Calculated properties

Formula & Case & Theory & Remark & QCC C_Q for Zn-67 [MHz] \\
\hline
a-In–Ga–Zn–O with cation ratio In:Ga:Zn = 2:1:3 & Zn atom (bonded to 4 O; 3.83 Å from the defect) at interstitial H (charge -1; as H on metal; nearest metals In at 1.9 Å, In at 2.0 Å, In at 3.0 Å, Zn at 3.5 Å and Zn at 3.6 Å) & HSE06 on r2SCAN geometries & such values missed their lab check; a learned potential made the glass; usually not the lowest form at this charge; includes a lasting rearrangement of the glass & 40.1 \\
amorphous indium-zinc oxide (1:5 In:Zn) & Zn atom (bonded to 4 O; 3.85 Å from the defect) at interstitial H (charge +1; as a hydroxyl; nearest metals Zn at 2.4 Å, Zn at 2.4 Å, Zn at 2.5 Å, In at 2.7 Å and Zn at 2.7 Å) & HSE06 on r2SCAN geometries & such values missed their lab check; a learned potential made the glass & -9.6 \\